DFT results

r2SCAN run on cubic AlRu [No. 221], free-standing [100] NW (diameter 0.48 nm), 4-atom Al₂Ru₂ repeat unit finished: share of the bulk's bonds lost in the ideal cut (bonds of up to 3.1 Å) = 50 %, share of undercoordinated atoms in the ideal cut = 100 %
r2SCAN run on amorphous form of InGaZnO₄, O atom (bonded to 3 In and 1 Ga; to 2 In and 1 Ga without the defect; 3.28 Å from the defect) at interstitial H (charge -1; as a hydroxyl; nearest metals Ga at 2.4 Å, In at 2.5 Å, In at 2.7 Å, In at 2.9 Å and In at 3.1 Å) (remark: such values missed their lab check; a learned potential made the glass; metals trap two of the electrons, and in HSE06 such forms are almost never as stable as charge +1; includes a lasting rearrangement of the glass) finished: quadrupole coupling C_Q of ¹⁷O = -2.38 MHz, field-gradient asymmetry η = 0.64
DD-r²SCAN + one-dimensional multiphonon theory with HSE06 coupling run on beta-Ga₂O₃ [No. 12], C on the O site, 3-coordinate O site, mean O–Ga bond length 1.87 Å, spin-only moments 0 μB (charge +2) and 1 μB (charge +1), charge +2 in a higher-lying local minimum (remark: one charge is never the lowest (negative U); a lower electronic state was found; other routes probably dominate; depends on where the coupling is taken; such values missed their lab check badly, and real capture can be far faster) finished: direct multiphonon capture cross-section at 300 K (electron capture at charge +2) = 6.4e-20 cm²
LAK + Landauer transport run on S at the asymmetric 52.2° grain boundary (3 -4 0)/(2 -11 10) (Σ75) in bcc W, lowest arrangement found, 2.66 solute atoms per nm² (remark: the same calculation in r2SCAN missed its lab check on pure metals' clean boundaries) finished: specific resistance added to the clean boundary's = 0.1 fΩ m², specific resistance = 2.11 fΩ m², mean electron reflection probability (incident from the (3 -4 0) grain) = 60.0 %, mean electron reflection probability (incident from the (2 -11 10) grain) = 59.8 %, Landauer conductance per area = 0.2841 ×10¹⁵ S/m²
scalar-relativistic r²SCAN run on an isolated pair of neutral O and Te atoms, lowest electronic state found, the interaction energy over the bare nuclei's repulsion (remark: not checked against measurements) finished: screening function (0.5 Å apart) = 0.0707, screening function (0.6 Å apart) = 0.0477, screening function (0.7 Å apart) = 0.0331, screening function (0.8 Å apart) = 0.0236, screening function (0.9 Å apart) = 0.0170, screening function (1 Å apart) = 0.0114
harmonic transition-state theory on rev-vdW-DF2 run on reaction SiH3Cl* → SiH3* + Cl* on Si-terminated ZrSi2(021) (axes c < a < b) (remark: this method missed its lab check on barriers; DFT didn't follow the whole path) finished: log10 of the forward rate constant in s⁻¹ (200 °C) = 10.7, log10 of the forward rate constant in s⁻¹ (300 °C) = 10.9, log10 of the forward rate constant in s⁻¹ (400 °C) = 11.1, log10 of the backward rate constant in s⁻¹ (300 °C, per site at unit coverages) = -2.0, log10 of the reaction probability per collision from the gas (300 °C) = -0.9
r2SCAN run on Os2Al3-type Ru2Al3(110) with a flat, clean surface, primitive surface cell finished: relaxation of the top interlayer spacing (negative if it contracts) = -0.5 %
RPBE//rev-vdW-DF2 run on CH₂CCH on Ir(111) (remark: the same calculation in rev-vdW-DF2 missed its lab check) finished: formation energy (against CH4(g) and H2(g)) = 3.54 eV
RPBE at r²SCAN's lattice run on MgO, complex formed by Na on the Mg site and B on the Mg site, charge 0, Cs symmetry, local vibrational mode: the 3rd highest of 4, mostly of atoms other than the defect's B and Na (remark: its lab check passed, but had no case like this) finished: harmonic wavenumber = 833 cm-1
PBEsol + non-self-consistent spin-orbit coupling on rescaled r²SCAN geometries run on cubic Ta [No. 229], suspended (110)-oriented film, 0.7 nm in thickness,, 3-monolayer film, J ∥ [11̄1̄], 300 K (remark: not checked against measurements) finished: ballistic conductance per width (Fermi level shifted by -0.2 eV) = 13.3 G₀/nm, ballistic conductance per width (Fermi level shifted by -0.1 eV) = 12.4 G₀/nm, ballistic conductance per width (Fermi level shifted by +0.1 eV) = 13.0 G₀/nm, ballistic conductance per width (Fermi level shifted by +0.2 eV) = 12.8 G₀/nm
B3LYP-D4/C-PCM run on first intermediate in the aqueous cleavage of the Si-Si bond of SiF-Si under the dimer of a nine-atom cage cut from Si(100) and capped with H (a cluster model of silicon) by F⁻, 3 further explicit waters, etchant at 1 mol/L, associative path; at this point: adduct finished: Si-Si distance (bond to the leaving group) = 2.460 Å
harmonic transition-state theory on r²SCAN+rVV10//rev-vdW-DF2 run on reaction Ru(C6H6)(chd)* → Ru(chd)* + C6H6* on Ru(0001) precovered with 7.5 O per nm², 1.59 nm² cell, chd: 1,3-cyclohexadiene (remark: the same calculation in rev-vdW-DF2 missed its lab check on clean surfaces' barriers; DFT didn't follow the whole path; the saddle is mainly another motion than the bond's breaking; may be too fast, as any rise to the separated fragments isn't counted) finished: log10 of the forward rate constant in s⁻¹ (200 °C) = -0.3, log10 of the forward rate constant in s⁻¹ (300 °C) = 1.9, log10 of the forward rate constant in s⁻¹ (400 °C) = 3.5